DFT results

When hexagonal Co in #194 (stretched equally in all directions within (10-10), thickness unconstrained) is calculated with RPBE (remark: past the first instability in PBEsol), the mean in-plane true stress σ_∥ (biaxial ε = 8%) is 17.0 GPa, the mean in-plane true stress σ_∥ (biaxial ε = 8.5%) is 17.2 GPa, the mean in-plane true stress σ_∥ (biaxial ε = 9%) is 17.0 GPa, the mean in-plane true stress σ_∥ (biaxial ε = 9.2%) is 15.0 GPa, the mean in-plane true stress σ_∥ (biaxial ε = 9.5%) is 15.4 GPa and the mean in-plane true stress σ_∥ (biaxial ε = 10%) is 16.0 GPa.